PET-OMAD-S (machine-learned potential) gives V3C (space group No. 59) a volume per atom of 11.3 Å^3/atom.